- 2H-MoSe2 (P63/mmc), Bi on Se's site: r²SCAN+rVV10 number of unpaired electrons per defect of charge 0 1, number of unpaired electrons per defect of charge -1 0.0, Bi site-projected magnetic moment inside the PAW augmentation sphere, defect charge 0 0.16 Bohr magnetons
- Ti5Si3 (#193), F_i migration: r²SCAN (remark: not checked against measurements) migration barrier for 3D diffusion without ZPE correction 4.44 eV, 3D migration energy barrier E_m with zero-point correction 4.44 eV
- gaseous Cu(nacnac)(NCMe), name: (acetonitrile)(N,N'-dimethyl-2,4-pentanediiminato)copper: B2GP-PLYP-D3(BJ)//ωB97X-D3(BJ) (remark: not checked against measurements; the ion is at best metastable) vertical detachment energy (VDE) of the anion 1.32 eV
- diamond (C), H_i-S_C, charge 0, spin 1/2, about Cs symmetry, nucleus: S with 1 H at 1.28 Å and 4 C at 1.71 to 1.78 Å, part of the defect and with the most spin: HSE (remark: the isotropic part lacks core polarization) isotropic component of the sulfur-33 hyperfine interaction 92.3 MHz, dipolar part T of the ³³S hyperfine tensor (A∥ = A_iso + 2T) 26.1 MHz
- aqueous acid attack by H3O⁺ on cluster-modeled SiO2 (Si(OH)F2-OSiH3) with hydrolytic Si-O bond rupture, 4 additional explicit water molecules, 1 M etchant, associative mechanism: ωB97M-V/C-PCM//B3LYP-D4 (remark: this method missed its lab check; probably too high, as the hydronium must stay beside the bond) Gibbs energy ΔG of the post-reactive complex relative to the reactants at infinite separation (25 °C) 52.0 kJ/mol
- ordered Mg0.75Cd0.25Te (#215), Mo_i center, ordered alloy: r²SCAN+rVV10 with HSE06 band edges (remark: a lower state may be missing) ZPL position for electron capture by a center of charge +2 1.83 eV, Franck-Condon shift d_FC for capture of an electron by a center of charge +2 0.69 eV, emission FWHM at 300 K for electron capture in charge state +2 0.45 eV
- intact Hf–O bond close to the HfO2/Ge(001) interface, 1.8 Å into the amorphous HfO2 from interface 1, the upper (001) face of Ge against HfO2, total charge 0, reaction: among the atoms of Hf-O + H2O, a step that breaks Ge-Ge, O-Hf, O-Hf, Hf-O and O-H and forms Ge-O, Hf-O, Hf-O and O-H: r²SCAN (remark: one path at one site in one model; a more direct path may be much lower; an end point may not be fully relaxed; the path dips below its start; r2SCAN's zero-point terms may not suit the hybrids; only H's modes are counted, with one too many at the saddle; not checked against measurements) ΔE_ZPE‡ (forward, H) -0.105 eV, ΔE_ZPE‡ (forward, D) -0.074 eV, zero-point correction to the reverse barrier with hydrogen -0.071 eV, ZPVE correction to the reverse reaction barrier with D -0.050 eV, ΔZPE of reaction for H -0.034 eV, reaction-energy shift from zero-point motion for ²H -0.024 eV
- MgZn3Se4 (P-43m), Nb on Zn's site, an ordered alloy: r²SCAN (remark: the spin is unsure) number of unpaired electrons per defect of charge +3 0.0, number of unpaired electrons per defect of charge +2 1, number of unpaired electrons per defect of charge +1 2, number of unpaired electrons per defect of charge 0 3, Nb site-projected magnetic moment inside the PAW augmentation sphere, defect charge +2 0.76 Bohr magnetons, Nb site-projected magnetic moment inside the PAW augmentation sphere, defect charge +1 1.45 Bohr magnetons
- cubic Sc2O3 (#206), F_O-Al_Sc, charge +1, on the Sc site with 6 O at 2.12 Å, atom: F with 3 Sc at 2.16 to 2.27 Å, 1 Al at 2.29 Å and 5 O at 2.60 to 2.75 Å, part of the defect: r²SCAN ΔSCF (remark: such values missed their lab check, which had only other elements) F 1s BE shift referenced to the fluorine-on-oxygen defect with charge +1 -0.31 eV, initial-state term of ΔE_B(F 1s) (reference: F on the O site, defect charge +1) -0.26 eV, F 1s XPS shift due to final-state effects (referenced to fluorine substituting for oxygen in the +1 charge state) -0.05 eV
- the gas-phase protolysis RuCl4 + HI → RuCl3I + HCl: PW6B95-D3(BJ)//ωB97X-D3(BJ) (remark: the same calculation in ωB97M-V missed its lab check on transition metals' reaction enthalpies; a ground state's spin is unsure) enthalpy of reaction at 298 K -42.1 kJ/mol
- α-Ga2O3 (R-3c) with Zr on 1.56% of the Ga sites (6.5×10²⁰ cm⁻³), periodic array of neutral dopants, at the undoped r2SCAN lattice, no spin-orbit coupling: TASK on r²SCAN geometries (remark: not checked against measurements) ε_F − ε_c 0.808 eV
- diffusion of the pair of substitutional S and a vacancy on Si sites along the coincidence interface of tetragonal MoSi2(110) with Ru(0001), 7:19 surface unit cells, twist angle 4.2°, in-plane strain in Ru of 1.6% and 1.3%: GGA-PBEsol (remark: the same calculation in r2SCAN missed its lab check; an idealized interface) E_m along [-111] 2.31 eV, migration activation energy in-plane, at right angles to [-111] 2.31 eV, migration barrier along the easiest direction, referenced to bulk 1.19 eV, migration barrier in the easiest direction minus the bulk's, plus the segregation energy 0.25 eV
- reactant adduct V(N(CH3)2)4···CH3 of the gas-phase abstraction leading to V(CH3NCH2)(N(CH3)2)3 + CH4, 2S+1 = 3: PW6B95-D3(BJ)//ωB97X-D3(BJ) (remark: not checked against measurements) ΔH_298 with respect to the isolated reactants -4.8 kJ/mol
- hydroxylated wurtzite ZnO(10-10), with 3.0 terminal OH, 3.0 bridging OH and 3.0 H2O per nm², reaction O-H* + SiH(NMe2)3 → O-SiH(NMe2)2* + HNMe2 (first ligand exchange), 1.34 nm² cell: r²SCAN+rVV10 (remark: not checked against measurements) precursor-state adsorption energy before reaction (negative = bound) -0.86 eV, net reaction energy including product desorption, from separated reactants to separated products -0.38 eV, reaction energy at the most stable site found, from separated reactants to separated products -1.16 eV
- hydroxylated bixbyite In2O3(111), with 3.4 bridging OH per nm², Br atom (bonded to In of the surface; accepting an H bond from O) of reacted HBr (split into Br (on In) and H (on O)), coverage 0.56 per nm²: HSE06 ΔSCF on r²SCAN+rVV10 geometries (remark: its lab check passed, but had no case like this; other products may be lower) Br 3d5/2 BE (vs. E_vac of the adsorbate-free surface, one-point calibration to experiment) 73.00 eV
- heavily Se-doped 4H-SiC (P6_3mc) with 2.78% substitution on the C sublattice (1.3×10²¹ cm⁻³), periodic array of neutral dopants, site beside 4 Si (hexagonal), at the undoped r2SCAN lattice, second-lowest competing form, site symmetry 3m: r²SCAN (remark: not checked against measurements) energy relative to the preferred form with site symmetry m 0.27 eV, mean Se nearest-neighbour bond length 2.259 Å, shortest Se nearest-neighbor distance 2.250 Å, d_max(Se–NN) 2.262 Å, Se displacement from the substitutional site 0.03 Å